First-principles data

gas-phase reaction BBr2OH + H2O → BBr(OH)2 + HBr | ωB97X-D3(BJ) | newly formed B–O bond distance in product 1: 1.35 Å | Mayer bond order (MBO) of the newly formed B–O bond in the first product: 1.50 | Hirshfeld charge of B in the first product: 0.26 e | length of the newly formed H–Br bond in the second product: 1.42 Å | Mayer bond order of the new H-Br bond in the second product: 0.99
the first transition state in the aqueous cleavage of the B-O bond of B(OH)2-OSi(OH)3 (a cluster model of borosilicate glass) by HF2⁻, 6 further explicit waters, etchant at 1 mol/L, associative path; at this point: B-F forms | B3LYP-D4/C-PCM | B–O distance to the leaving group: 1.397 Å | modulus of the imaginary frequency ωi: 242 1/cm | length of the forming B–F bond: 1.868 Å | angle of the bond being formed to the leaving-group bond: 100 °
first transition state in the aqueous cleavage of the B-O bond of B(OH)2-OSi(OH)3 (a cluster model of borosilicate glass) by OH⁻, 6 further explicit waters, etchant at 1 mol/L, associative path; at this point: B-O forms | B3LYP-D4/C-PCM | B–O distance to the leaving group: 1.410 Å | modulus of the imaginary frequency ωi: 224 1/cm | length of the forming B–O bond: 1.936 Å | angle of the bond being formed to the leaving-group bond: 101 °